In5Ga3Te3Se5 (Cm), -1% uniaxial strain along [010] / PBE+D3(BJ) / energy relative to the unstrained structure 0.568 meV per atom / uniaxial normal stress (compression negative) -0.586 GPa
SnS2 (Fd-3m), +2% uniaxial strain along [110] / PBEsol / energy relative to the unstrained structure 1.902 meV per atom / uniaxial normal stress (compression negative) 1.287 GPa
Ti$_2$Zr$_2$HfN$_5$ (No. 71), under biaxial strain of -0.5% in the (001) plane / PET-OMat-S (machine-learned potential) / energy relative to the unstrained structure 0.829 meV per atom / mean in-plane stress (negative in compression) -2.400 GPa
rutile SnO$_2$, under biaxial strain of +1% in the (001) plane / MACE-MPA-0 (machine-learned potential) / energy relative to the unstrained structure 2.017 meV per atom / mean in-plane stress (negative in compression) 2.546 GPa